DFT results

r2SCAN meta-GGA predicts that barium magnesium telluride (BaMgTe₂) [Cmcm] (remark: without LO-TO splitting) has a highest phonon wavenumber at q = 0 (without LO–TO splitting) of 283 cm-1.
HSE06 hybrid DFT predicts that indium gallium nitride (In₅GaN₆) [P2/m] has a mean bond length between the In site and its 6 nearest neighbours of 2.304 Å.
mBEEF predicts that BaIrSiO6 [P312] has an E_f of -2.05 eV atom⁻¹.
optB88-vdW gives copper silicide (Cu₄Si) [I4/m] (under uniaxial strain of +2.25% in the [001] direction, other dimensions fixed) a computed energy band gap of 0.00 eV.
DFT (PBEsol) predicts that SnGe3O8 [R-3] (remark: doubtful: the cell and its end members may not have kept one structure) has a ΔE_mix vs. Pa3̄ SnO₂ and Pa3̄ GeO₂ of -11.82 meV/atom.
LDA (VWN) gives the Mg-Ir-Ga compound MgIrGa [I4mm] (-1% (001) biaxial strain) an electronic DOS in a window of about ±0.2 eV centered on the Fermi energy of 0.364 states/eV per atom and an average Fermi velocity of 3.376 10⁵ m/s.
HSE06 hybrid DFT gives the Ta-Pd-Zn compound Ta₃PdZn₂ [P4/mmm] an average volume per atom of 16.2 Å³/atom.
DFT (PBEsol) predicts that InAl₅As₄Sb₂ [P3m1] has a Voigt–Reuss–Hill shear modulus of 29.06 GPa, a Hill-averaged Young's modulus of 75.12 GPa, a single-crystal elastic constant C11 of 99.94 GPa, a single-crystal elastic constant C12 of 43.19 GPa, a single-crystal elastic constant C13 of 33.52 GPa and a single-crystal elastic constant C33 of 123.6 GPa.
r2SCAN meta-GGA gives Nb₈AsP₇ [Cmm2] (at 3 GPa) a lattice parameter a of 6.673 Å, a lattice constant b of 6.694 Å, a c-axis length of 11.40 Å, a calculated density of 6.748 g/cc, a mean nearest-neighbour (NN) spacing of 2.530 Å and a minimum first-shell distance around P of 2.523 Å.
HSE06+D3(BJ) gives PoTeSe₄ [P2/m] (+5.4% [100]/[010] shear strain) a computed lowest direct band-gap energy E_dir of 0.582 eV.
SevenNet-0 (machine-learned potential) gives aluminum hafnium oxide (Al₂HfO₅) [C2/c] a lowest q = 0 optical phonon frequency ν_opt (minus sign if imaginary) of 99.33 cm-1.
optB88-vdW gives In3AlP3Sb [Pmm2] (on the lattice of In3AlAs3Sb) a computed energy band gap of 0.00 eV.